Simulation summary

crystal & system & theory & remark & result \\
\hline
β-Si$_3$N$_4$(0001) with surface densities of 6.0 NH$_2$/nm² and 6.0 NH/nm² & etch step (*N)2(*NH)Si(NH2) + HF(g) + NH3(g) → (*N)(*NH)SiF(NH2) + *NH + NH3(g) (HF breaking the Si-N back bond (to *N), with NH3 as the proton's relay), 1.50 nm² cell & rev-vdW-DF2//r2SCAN+rVV10 & not checked against measurements & reaction energy ΔE = E(separated products) − E(separated reactants) 0.76 eV; lowest reaction energy found among the sites, separated reactants to separated products -0.27 eV; reaction energy from the separated reactants to the adsorbed products, before desorption 0.47 eV \\
reaction Ta((CH3)3CN)(N(CH3)2)N* → Ta((CH3)3CN)N* + N(CH3)2* on N-terminated ε-TaN(10-11) & - & rev-vdW-DF2 & this method puts whole depositions too far uphill & energy change of the surface reaction, each species adsorbed on its own 0.09 eV \\
reaction Co(tmeda)(C2H4)* → Co(C2H4)* + tmeda* on Co(0001) & tmeda: tetramethylethylenediamine & RPBE//rev-vdW-DF2 & this method puts whole depositions too far uphill & energy change of the surface reaction, each species adsorbed on its own 0.15 eV \\
Langmuir–Hinshelwood step cyclo[C(CH$_2$CH$_3$)(O)CHCCHCH](a) + O(a) → cyclo[C(CH$_2$CH$_3$)(O)CHCCCH](a) + OH(a) over Ir(100) & - & RPBE//rev-vdW-DF2 & not checked against measurements & energy change of the surface reaction, each species adsorbed on its own -0.13 eV \\
the reaction cyclo[CH(CH3)CH2CH2CH2CH2]* → cyclo[C(CH3)CH2CH2CH2CH2]* + H* on Al-terminated D023-ZrAl3(110) & - & RPBE//rev-vdW-DF2 & not checked against measurements & energy change of the surface reaction, each species adsorbed on its own 0.56 eV \\
Cl abstraction from adsorbed SiClOC(CH$_3$)(CHC(CH$_3$)(O)) to give adsorbed SiOC(CH$_3$)(CHC(CH$_3$)(O)) and adsorbed Cl on the Sc/Si-terminated ScSi(010) surface (axes c < a < b) & - & RPBE//rev-vdW-DF2 & not checked against measurements & energy change of the surface reaction, each species adsorbed on its own -0.99 eV \\
dissociation step *CC(O)O → *CO$_2$ + *C on the (100) facet of Rh & - & RPBE//rev-vdW-DF2 & not checked against measurements & energy change of the surface reaction, each species adsorbed on its own -0.54 eV \\
the reaction CH3C(O)O* → CH3CO* + O* on Pt(111) & - & optB88-vdW//rev-vdW-DF2 & not checked against measurements & energy change of the surface reaction, each species adsorbed on its own 0.68 eV \\
reaction Hf(N(CH3)2)3(NH3)* → Hf(HN(CH3)2)(N(CH3)2)2(NH2)* on Hf/N-terminated HfN(100) & - & optB88-vdW//rev-vdW-DF2 & this method puts whole depositions too far uphill & energy change of the surface reaction, each species adsorbed on its own -0.70 eV \\
TiI4* + SiI3* → TiI3* + SiI4* step on the (0001) surface of Ti5Si3 with mixed Si/Ti termination & - & optB88-vdW//rev-vdW-DF2 & this method puts whole depositions too far uphill; the program warned about an electronic state & energy change of the surface reaction, each species adsorbed on its own 1.22 eV \\
amorphous SiO$_2$ with a free OH density of 1.4 nm⁻² & etch step (*O)2SiF2 + HF(g) + NH3(g) → (*O)SiF3 + *OH + NH3(g) (HF breaking the Si-O back bond, with NH3 as the proton's relay; once the site has reacted with 1 HF), at the Si that starts bonded to F at 1.58, F at 1.58, O at 1.59 and O at 1.60 Å, whose 1.60 Å bond breaks, 1.45 nm² cell & HSE06-D3(BJ)//r2SCAN+rVV10 & not checked against measurements; one patch of a glass that a learned potential made; one site of one small amorphous model; the surface is metastable, as it has a lower form & reaction energy ΔE$_r$ (free reactants → free products) -0.33 eV; energy of the separated products relative to the separated reactants for the best site found -0.55 eV; reaction energy from separated reactants to adsorbed products -1.00 eV \\
H-covered Si0.25Ge0.75(001)-2×1, strained to the lattice of Si (−3.0%) & reaction H* + H* → H2(g) (recombinative desorption) at neighbouring atoms of two dimers in one row (Si-H and Si-H), 2.36 nm² cell & HSE06-D3(BJ)//r2SCAN+rVV10 & not checked against measurements; one random arrangement of the alloy & ΔE$_{rxn}$ (to separated products) 2.40 eV; reaction energy with the products still adsorbed 2.31 eV; volatile by-product desorption energy 0.09 eV \\
Al(N(CH$_3$)$_2$)2Cl(ad) → Al(N(CH$_3$)$_2$)2(ad) + Cl(ad) on NiAl(100) (Al-terminated) & - & rev-vdW-DF2 & this method puts whole depositions too far uphill & energy change of the surface reaction, each species adsorbed on its own 0.17 eV \\
reaction Ti(HN(CH3)2)(N(CH3)2)(NH2)(Cp)* → Ti(N(CH3)2)(NH2)(Cp)* + HN(CH3)2* on N/Ti-terminated TiN(100) & - & optB88-vdW//rev-vdW-DF2 & this method puts whole depositions too far uphill & energy change of the surface reaction, each species adsorbed on its own -1.49 eV \\
the reaction CH3CH2OH* → CH3CH2O* + H* on Mo(110) precovered with 1.1 PhMe per nm² & 1.75 nm² cell & RPBE//rev-vdW-DF2 & not checked against measurements & energy change of the surface reaction, each species adsorbed on its own -1.33 eV \\
non-crystalline SiO$_2$ with 1 mol of OH per 6 mol of Si (simulation cell Si$_{36}$O$_{75}$H$_6$) & reaction Si-O + HBr → Si-Br + H-O of one molecule with one Si-O bond, at one 1.61 Å bond picked for a low product, with the attacked Si bonded to 4 O, and the leaving O to 2 Si at an angle of 141° to the bond & r2SCAN on r2SCAN+rVV10 geometries & the same calculation in r2SCAN+rVV10 missed its lab check on reaction energies; the glass is a bond-switching model & energy change on reaction, starting from the free gas and the gas-free glass (negative when favoured) 0.20 eV \\
reaction Ti(N(CH3)2)2Cl2* → Ti(N(CH3)2)2Cl* + Cl* on Si-terminated C49-TiSi2(021) (axes a < c < b) & - & RPBE//rev-vdW-DF2 & this method puts whole depositions too far uphill & energy change of the surface reaction, each species adsorbed on its own -0.34 eV \\
Si$_3$H$_8$* dissociation to SiH$_3$SiHSiH$_3$* + H* over Si-precovered, Si-terminated Mo$_3$Si(110) (8.9 adatoms/nm²) & 1.35 nm² cell & RPBE//rev-vdW-DF2 & not checked against measurements & energy change of the surface reaction, each species adsorbed on its own -1.01 eV \\
bond scission step CoCl$_2$* → CoCl* + Cl* on the Co/Si-terminated (100) facet of CoSi decorated with Co adatoms at 20.5 nm⁻² & 1.17 nm² cell & r2SCAN+rVV10//rev-vdW-DF2 & this method puts whole depositions too far uphill; the energy of spin polarization is rev-vdW-DF2's; it may split as it lands; the slab's lower magnetic state isn't used; may be off by tenths of an eV, from the treatment of spin & energy change of the surface reaction, each species adsorbed on its own 0.09 eV \\
Al–Cl scission in adsorbed Al(CH$_3$CH(CH$_2$)CH$_3$)3Cl yielding surface-bound Al(CH$_3$CH(CH$_2$)CH$_3$)3 and Cl fragments on Al/Ru-terminated RuAl(110) & - & rev-vdW-DF2 & this method puts whole depositions too far uphill & energy change of the surface reaction, each species adsorbed on its own -0.92 eV \\
the reaction CHCCHCC* → CHCC* + CHC* on Al/Ir-terminated IrAl(110) precovered with 15.6 Al per nm² & 1.02 nm² cell & r2SCAN+rVV10//rev-vdW-DF2 & not checked against measurements; the surface itself rearranges; the products may have a lower form, or attract & energy change of the surface reaction, each species adsorbed on its own 1.22 eV \\
reaction CpH* → (Cp)* + H* on Al/Cu-terminated θ-CuAl2(101) & - & RPBE//rev-vdW-DF2 & not checked against measurements & energy change of the surface reaction, each species adsorbed on its own -0.43 eV \\
reaction Al(N(CH3)2)(Me-amd)* → Al(N(CH3)2)* + Me-amd* on Al-terminated Ni2Al3(10-11) & Me-amd: N,N'-dimethylacetamidinate & optB88-vdW//rev-vdW-DF2 & this method puts whole depositions too far uphill & energy change of the surface reaction, each species adsorbed on its own -0.12 eV \\
Ge(111) with one H bonded to every outermost Ge atom & etch step (*Ge)GeBr3 + Br(g) → *Ge• + GeBr4(g) (Br• breaking the last Ge-Ge back bond; once the site has reacted with 2 HBr), 1.25 nm² cell & RPBE//r2SCAN+rVV10 & not checked against measurements; its electronic state is in doubt; without the halogen atom's spin-orbit coupling & reaction energy from the separated reactants to the adsorbed products, before desorption -2.01 eV \\